PBEsol+SOC run on SrPt2ZnCd (I-4m2, tetragonal), with the lattice vectors of SrPt2ZnIn finished: calculated band-gap energy = 0.00 eV